Simulation summary

crystal, symmetry, case, method, remark, result
Sc1 Si6 Y2, "P6/mmm, No. 191", -, optB88-vdW, doubtful, electronic density of states near the Fermi level (within about 0.2 eV) 0.580 states/eV per atom
C1 N2 Sn1, "P63/mmc, No. 194", -, PBEsol, -, electronic density of states near the Fermi level (within about 0.2 eV) 0.059 states/eV per atom; Hill-averaged shear modulus GH 18.38 GPa; Young's modulus E in the Hill approximation 50.20 GPa; C11 76.00 GPa; C12 43.89 GPa; C13 54.35 GPa
As1 Bi2 Ga3, "P3m1, No. 156", on the lattice of Ga3AsSb2, r2SCAN, -, electronic density of states near the Fermi level (within about 0.2 eV) 0.062 states/eV per atom
Mg1 Si1 Zn1, "P-62m, No. 189", -, PBEsol, -, electronic density of states near the Fermi level (within about 0.2 eV) 0.278 states/eV per atom
In3 Ti1, "I4/mmm, No. 139", -, r2SCAN, -, electronic density of states near the Fermi level (within about 0.2 eV) 0.484 states/eV per atom; average vF 4.727 10⁵ m/s
TaNbGe, I4mm, on the lattice of TaNbSn, AM05, -, electronic density of states near the Fermi level (within about 0.2 eV) 0.551 states/eV per atom; average vF 4.483 10⁵ m/s
In4AuSb5, I-4, on the lattice of In4GaSb5, r2SCAN+D3(BJ), -, electronic density of states near the Fermi level (within about 0.2 eV) 0.458 states/eV per atom
H1 In1 Se1, "P-1, No. 2", on the lattice of AuSeH, HSE06, -, electronic density of states near the Fermi level (within about 0.2 eV) 0.249 states/eV per atom
Cu1 Sn4, "Ccce, No. 68", -1% uniaxial strain along [010], HISS, -, "electronic density of states near the Fermi level (within about 0.2 eV) 0.358 states/eV per atom; σ (uniaxial, tension positive) -0.930 GPa"
Ag2SnGeAs2, P1, on the lattice of Au2SnGeAs2, PBEsol, -, electronic density of states near the Fermi level (within about 0.2 eV) 0.176 states/eV per atom
Fe1 Ni2 Te4, "C2/m, No. 12", at 7.5 GPa, N12, "doubtful: the average over energy may be far from the value at the Fermi level itself, and can even change the other way", electronic density of states near the Fermi level (within about 0.2 eV) 0.721 states/eV per atom
ZrTa5Pt2, P-4m2, on the lattice of TiTa5Pt2, PBEsol, -, electronic density of states near the Fermi level (within about 0.2 eV) 0.699 states/eV per atom
Cu1 Hf1 Ru1 Si2, "I-4m2, No. 119", +0.75% biaxial strain in the (001) plane, TM, -, electronic density of states near the Fermi level (within about 0.2 eV) 0.654 states/eV per atom; strain energy 1.070 meV per atom; ⟨σ∥⟩ (tension positive) 1.761 GPa
Au1 Pd1 Sn1, "P4/nmm, No. 129", on the lattice of AuInSn, r2SCAN+SOC, "doubtful: a control may not isolate what it is meant to, or may not be quite as described", electronic density of states near the Fermi level (within about 0.2 eV) 0.593 states/eV per atom
Cr3 Nb1, "Immm, No. 71", -, r2SCAN, -, electronic density of states near the Fermi level (within about 0.2 eV) 0.572 states/eV per atom; average vF 5.274 10⁵ m/s
FeRh2In, P4/mmm, at 9 GPa, r2SCAN, -, electronic density of states near the Fermi level (within about 0.2 eV) 0.573 states/eV per atom; average vF 3.358 10⁵ m/s; spin polarisation near the Fermi level -44.76 %; highest spin moment of any atom 3.436 Bohr magnetons